1. Ti2AgCu3 in P3m1: DFT-PBEsol formation energy 0.10 eV/atom